{"compound": "ZnCsAs", "space_group": "P4/nmm", "method": "BEEF-vdW", "bulk modulus K [GPa]": 16}